Calculated properties

Compound  Symmetry  System  Functional  Remark  Result
TaN(001)/monoclinic HfO2(001)/TaN(001)  -  Al on Ta's site (0.3 Å outside the electrode's outer plane; nearest its centre are Al at 0.0 Å, O at 1.8 Å and N at 1.8 Å) in a stack  PBEsol on r²SCAN geometries  atoms' shifts narrowly missed their lab check; one small model of the interface; the stack has a lower, rebuilt form; includes a wider rearrangement of the stack  change in initial-state Ta 4f binding energy caused by the defect at one atom 3.0 Å from its centre -0.03 eV; change in initial-state O 1s binding energy caused by the defect at one atom 3.0 Å from its centre 0.23 eV; change in initial-state N 1s binding energy caused by the defect at one atom 3.1 Å from its centre -0.44 eV; change in initial-state Hf 4f binding energy caused by the defect at one atom 3.2 Å from its centre 0.27 eV; change in initial-state N 1s binding energy caused by the defect at one atom 3.2 Å from its centre 0.02 eV; change in initial-state N 1s binding energy caused by the defect at one atom 3.4 Å from its centre -0.17 eV
SiO2 on Si(111)  -  Si atom (bonded to 4 Si at 2.33 to 2.37 Å; 3.3 Å from the defect's centre; 7.0 Å into the Si from the interface) at interstitial H (charge +1; 9.0 Å into the Si from the interface) in a stack  HSE06 ΔSCF  atoms' shifts narrowly missed their lab check; one small model of the interface; the frozen core made Si's shifts 12% too large in test molecules  Si 2p binding energy shift with respect to the same atom without the defect 0.48 eV
commensurately strained Al0.25Ga0.75N on (0001) GaN  -  Ga atom (bonded to 3 N at 1.88 to 1.89 Å and 1 F at 2.19 Å; bonded to the added F; 0.9 Å into the GaN from the interface at the Ga face (0001) of GaN) at an N vacancy with added F (charge +2; 1.6 Å into the GaN from the interface at the Ga face (0001) of GaN) in a stack  r²SCAN ΔSCF on HSE06 geometries  atoms' shifts narrowly missed their lab check; one small model of the interface; the alloy is an ordered stand-in  Ga 2p CLS vs. the mean BE in the defect-free GaN interior 1.60 eV
bond-breaking step MoOF4* → MoF4* + O* on silicon-precovered molybdenum (110), 10.7 Si nm⁻²  -  1.12 nm² cell  RPBE//rev-vdW-DF2  the path may rise further; only an estimate, as no saddle converged; further bonds break past the saddle  transition-state energy relative to the adsorbed reactant 0.35 eV; transition-state energy referenced to the vapour-phase reactant 0.12 eV
carbon on the silicon site near the interface of SiO2 with the polar faces of 4H-SiC (model 3)  -  6.4 Å into the 4H-SiC from interface 2, the C face, (000-1), of 4H-SiC against SiO2, at a site bonded to 4 C  r²SCAN  one site in one model; shallow levels aren't counted  stable charge state across the 4H-SiC band gap 0.00 e
gaseous Rh(HCOO)F5  -  -  ωB97M-V//ωB97X-D3(BJ)  a species has a lower, rearranged form  ground-state spin multiplicity 4
hydroxylated monoclinic HfO2(-111), with 2.3 terminal OH and 2.3 bridging OH per nm²  -  band of the torsion of OH bonded to Hf (one mode per cell) at the reacting site before the step O-H* + ZrCl4 → O-ZrCl3* + HCl, 1.3 nm² cell  rev-vdW-DF2  such values missed their lab check in r2SCAN+rVV10  harm. freq. 519 cm⁻¹
aqueous [Mg(C3H2O4)(OH)(H2O)3]⁻  -  octahedral, singlet, ligand bound by 2 carboxyl O; ligand, in any protonation state: malonate  B3LYP-D4/C-PCM with no outer waters  -  highest harmonic frequency 3840 cm⁻¹
a shorted capacitor of tetragonal (P4mm) PbZr0.5Ti0.5O3 (001) between Rh-ended RhAl(001) electrodes  -  16 cation planes thick, ending in (Zr,Ti)O2 below and PbO above, ordered alloy, CsCl-type RhAl strained to fit the film, abrupt single-domain model, polarized toward the top interface  PBEsol with a finer k-mesh on r²SCAN+rVV10 geometries  the same calculation in HSE06 missed its lab check; the electrode is strained by up to 5.2%  electron SBH at the interface on the tail side of the polarization vector 1.30 eV; E_C − E_F at the interface that the polarisation points towards 0.83 eV; p-type Schottky barrier with polarisation pointing away from the interface 1.10 eV; Schottky barrier for holes Φ_Bp (P toward the contact) 1.57 eV
aqueous oxidation of the Ge-Si bond of Ge(OH)-Si at a corner of a ten-atom cage cut from silicon and capped with H, as on a (111) face, with Si elsewhere (a cluster model of SiGe) by H2O2  -  3 further explicit waters, etchant at 1 mol/L, multistep oxidation  PBE0-D3(BJ)/SMD//B3LYP-D4  this method missed its lab check; ωB97M-V's barriers for Ge and SiGe are far above those from measured etch rates  Gibbs free energy barrier at 25 °C (largest rise from the reactants or any preceding minimum) 85.7 kJ/mol; log10 of the Eyring rate constant per bond (s⁻¹) at 25 °C and 1 M etchant -2.2
Si vacancy near the interface of nitrided SiO2 on Si0.75Ge0.25(110) strained to Si  -  2.7 Å into the Si0.75Ge0.25 from interface 1, at a site bonded to 2 Ge + 2 Si  HSE  one site in one model; this method missed its lab check  isotropic part of the 29Si hyperfine tensor at the atom with the largest spin, charge state -1 -410.3 MHz
non-crystalline In–Ga–Zn oxide with [In]:[Ga]:[Zn] = 2:1:2  -  O atom (bonded to 1 In, 1 Ga and 1 Zn; 3.43 Å from the defect) at interstitial H (charge -1; as H on metal; nearest metals In at 1.8 Å, In at 2.2 Å, Ga at 2.7 Å, Zn at 2.8 Å and Ga at 2.9 Å)  r²SCAN  not checked against measurements; a learned potential made the glass; usually not the lowest form at this charge; without the cell's charged background, about 0.2 eV higher per unit of positive charge; with the core hole its sign may differ  initial-state ΔBE(O 1s) vs. the O mean in the defect-free film 0.05 eV; initial-state contribution to the O 1s binding energy shift, referenced to the same atom with no defect present -0.14 eV
amorphous In-Ga-Zn oxide (In:Ga:Zn = 3:2:1)  -  O atom (bonded to 1 In, 1 Ga and 2 Zn at 1.91 to 2.14 Å), defect-free, quenched sample 3  LAK on r²SCAN geometries  such values missed their lab check; a learned potential made the glass  C_Q (e²qQ/h) of ¹⁷O -1.63 MHz
SnF4(001)  -  ligand transfer F* + BCl3 → Cl* + BFCl2, which hands Cl to a top Sn atom (originally bonded to 6 F; already with 1 Cl in place of as many F), 1.65 nm² cell  transition-state theory on HSE06-D3(BJ)//r²SCAN+rVV10  r2SCAN+rVV10 missed its lab check on barriers; the products lie above the transition state  log10 of the reaction rate per free site (s⁻¹) from the gas at 1 Torr and 150 °C -7.9; log10 of the reaction rate per free site (s⁻¹) from the gas at 1 Torr and 250 °C -6.3; log10 of the reaction rate per free site (s⁻¹) from the gas at 1 Torr and 350 °C -5.2; log10 of the unimolecular rate constant in s⁻¹ at 150 °C, adsorbed state to transition state 0.0; log10 of the unimolecular rate constant in s⁻¹ at 250 °C, adsorbed state to transition state 2.0; log10 of the unimolecular rate constant in s⁻¹ at 350 °C, adsorbed state to transition state 3.5
wurtzite gallium nitride  -  defect pair of a boron atom occupying a gallium lattice site and interstitial beryllium, charge +1, spin 1/2, about Cs symmetry, nucleus: Ga with 4 N at 1.91 to 2.11 Å and 1 Be at 2.54 Å, 3.45 Å from the atom with the most spin, mean of 2 alike  PBEsol on HSE06 geometries  this charge is never the stable one  C_Q(⁶⁹Ga) 40.1 MHz; integrated spin magnetization in the atom's Voronoi volume 0.008 electrons
zinc-blende CdTe  F-43m  vacancy of Cd next to a vacancy of Te, in its lowest form at each charge  r²SCAN  not checked against measurements  relaxation volume in charge state 0 -4.4 Å^3; formation energy sensitivity to equibiaxial tensile strain in the (001) plane for the defect with charge 0, ∂E_form/∂ε 7 meV/%; strain derivative of the defect formation energy for uniaxial stress along [110] (tensile strain positive), charge state 0, minimum over defect orientations -1 meV/%; strain derivative of the defect formation energy for uniaxial stress along [110] (tensile strain positive), charge state 0, maximum over defect orientations 8 meV/%
Au(111) with 3.4 F/nm² on the terrace  -  etch step *AuF + *F → AuF2(g) (the Au is an adatom, and takes F from the terrace), 1.16 nm² cell  RPBE//r²SCAN+rVV10  not checked against measurements; the open-shell product is less sure  overall barrier including desorption (largest rise from any state to a later one) 1.29 eV
amorphous gallium zinc oxide with an atomic Ga:Zn ratio of 5:1  -  Ga atom (bonded to 5 O; 3.25 Å from the defect) at an O vacancy (charge +2; the missing O was bonded to 3 Ga; nearest metals Ga at 1.6 Å, Ga at 2.2 Å, Ga at 2.6 Å, Ga at 3.3 Å and Ga at 3.4 Å)  r²SCAN  not checked against measurements; a learned potential made the glass; includes a lasting rearrangement of the glass; without the cell's charged background, about 0.2 eV higher per unit of positive charge; with the core hole its sign may differ  initial-state ΔBE(Ga 1s) vs. the Ga mean in the defect-free film -0.44 eV; initial-state contribution to the Ga 1s binding energy shift, referenced to the same atom with no defect present -0.06 eV
α-cristobalite SiO2(101) with 4.9 NH2 per 100 Å²  -  etch step (*O)2SiF2 + HF(g) → (*O)SiF3 + *OH (HF breaking the Si-O back bond, with a neighbouring group of the surface as the proton's relay; once the site has reacted with 1 HF), 1.63 nm² cell  r²SCAN+rVV10  the surface is metastable, as it has a lower form  bond length d_Si–F in the product for the bond formed in the reaction 1.57 Å; bond length d_N–H in the product for the bond formed in the reaction 1.02 Å; bond length d_O–H in the product for the bond formed in the reaction 0.98 Å
the gas-phase protolysis Co(tmeda)Cl2 + HN(CH3)2 → Co(N(CH3)2)(tmeda)Cl + HCl  -  tmeda: tetramethylethylenediamine  collision-limit rate theory on ωB97M-V//ωB97X-D3(BJ)  this method missed its lab check on rates; no saddle was found, and the real rate may be far lower  log10 of an upper bound on the high-pressure-limit rate coefficient in cm³ molecule⁻¹ s⁻¹ at 100 °C -29.3; log10 of an upper bound on the high-pressure-limit rate coefficient in cm³ molecule⁻¹ s⁻¹ at 200 °C -25.4; log10 of an upper bound on the high-pressure-limit rate coefficient in cm³ molecule⁻¹ s⁻¹ at 300 °C -22.7; log10 of an upper bound on the high-pressure-limit rate coefficient in cm³ molecule⁻¹ s⁻¹ at 400 °C -20.9
amorphous gallium zinc oxide with an atomic Ga:Zn ratio of 1:1  -  O atom (bonded to 3 Ga at 1.84 to 1.89 Å), defect-free, quenched sample 6  LAK on r²SCAN geometries  such values missed their lab check; a learned potential made the glass  C_Q (e²qQ/h) of ¹⁷O 5.57 MHz
substitutional nitrogen (N_O) with additional hydrogen near the a-HfO2/a-In3GaZn2O8 heterointerface  -  6.4 Å into the amorphous In3GaZn2O8 from interface 1  r²SCAN  one site in one model; includes a wider rearrangement of the stack; its depth differs with its charge; the passivant doesn't stay bonded at the defect; not checked against measurements  binding energy of H relative to a free H atom (positive if bound), charge state +5 before and after binding 3.31 eV; binding energy of H relative to a free H atom (positive if bound), charge state +4 before and after binding 4.10 eV; detachment energy of hydrogen as a free atom when the Fermi level lies at the valence band edge of amorphous In3GaZn2O8 3.83 eV
Ge(100)-(2×1) with one OH and one H coadsorbed on each dimer in a non-alternating arrangement along the row  -  C atom (in C4H12NSi; bonded to 3 H and C; one of 2 alike) of the adsorbed product of the step O-H* + SiH2(NEt2)2 → O-SiH2(NEt2)* + HNEt2, coverage 0.78 per nm²  HSE06 ΔSCF on r²SCAN+rVV10 geometries  not checked against measurements; the product may have lower forms  ΔE_B(C 1s) versus C bonded to 3 H and C in H2Si(NEt2)2 vapour -0.57 eV
Si0.5Ge0.5(100)-2×1 with one F saturating the dangling bond of each dimer atom  -  etch step (*Ge)(*GeF)(*Si)SiF + F2(g) → (*GeF)(*Si)SiF2 + *GeF (F2 breaking the Si-Ge back bond), at the Si that starts bonded to F at 1.59, Si at 2.35, Ge at 2.39 and Ge at 2.47 Å, whose 2.39 Å bond breaks, 1.22 nm² cell  r²SCAN+rVV10  not checked against measurements; one random arrangement of the alloy  product energy relative to the separated reactants -6.61 eV
cobalt diffusion along the (11-21)[1-100] symmetric tilt grain boundary in hexagonal close-packed ruthenium  -  -  GGA-PBEsol  the same calculation in r2SCAN missed its lab check  diffusion activation energy along [1-100], including any defect formation 3.68 eV; diffusion activation energy along [11-2-6], including any defect formation 3.68 eV; minimum activation energy over directions, referenced to bulk diffusion -1.52 eV; Q_gb − Q_v + E_seg (minimum over directions, E_seg < 0 for segregation) -1.76 eV
gaseous Mo(NCMe)2⁺  -  sextet, rearranged, cation of: bis(acetonitrile)molybdenum  ωB97X-D3(BJ)  -  Mo Hirshfeld charge 0.45 e; Mo Hirshfeld spin population 4.65
vapor-phase ligand metathesis of TaH3Br2 with AlH3 giving TaH4Br and AlH2Br  -  -  r²SCAN-D4//ωB97X-D3(BJ)  not checked against measurements  ΔH of reaction at 298 K 46.5 kJ/mol
reaction Cu(hfac)2* → Cu(CF3C(O)CC(CF3)O)(hfac)* + H* on Al/Cu-terminated θ-CuAl2(101)  -  hfac: hexafluoroacetylacetonate  optB88-vdW//rev-vdW-DF2  the same calculation in rev-vdW-DF2 missed its lab check; the surface itself rearranges; the barrier may be far too high, as the path may not begin at the reactant's lowest pose; it probably has a faster way to split  transition-state energy referenced to the vapour-phase reactant -2.66 eV
an extra Ir atom in amorphous MgAl2O4  -  charge +2, Fermi level at mid-gap, mean over cells' lowest sites  r²SCAN  not checked against measurements; a learned potential made the glass  incorporation energy with respect to bulk Ir 5.10 eV; solution energy relative to a free Ir atom -2.00 eV
Ni(dmap) adsorbed on Ni/Si-terminated NiSi(111) precovered with 13.0 Si per nm²  -  1.54 nm² cell, dmap: 1-dimethylamino-2-propoxide  RPBE//rev-vdW-DF2  the same calculation in rev-vdW-DF2 missed its lab check on clean surfaces; the surface itself rearranges; the search may have missed a lower arrangement of the layer; the clean surface's cell may differ in width  change in adsorption energy relative to the clean surface (positive = weaker binding) -0.02 eV
a free-standing (001) film of 6 cation layers cut from polar orthorhombic (Pca21) Hf0.5Zr0.5O2  -  polar axis c, Hf and Zr in alternate planes, 1×2 cell, with 2 × (OH⁻ added on the positive face and H⁺ added on the negative face), doped with 2 Lu for Hf and 1 O vacancy per 53 Å² cell, dopants in the outermost cation layer at the polarization's positive face  r²SCAN on r²SCAN+rVV10 geometries  the same calculation in r2SCAN+rVV10 missed its lab check; includes a lasting rearrangement of the host; includes a rearrangement of a face with the dopants in the middle  Lu segregation energy relative to the film centre, negative when favourable -0.021 eV per Lu
wurtzite ZnO  P63mc  Ga on Zn's site next to N on O's site, charge +1, spin 1/2, about Cs symmetry, nucleus: N with 1 Ga at 1.89 Å and 3 Zn at 1.99 to 2.15 Å, part of the defect and with the most spin  HSE  -  smallest-magnitude principal value of the ¹⁴N hyperfine tensor -11.7 MHz; principal component of A(¹⁴N) with the second-largest magnitude -12.1 MHz; ¹⁴N hyperfine A-tensor eigenvalue with the largest absolute value 86.2 MHz; core-polarization contribution to the ¹⁴N isotropic hyperfine coupling constant -33.5 MHz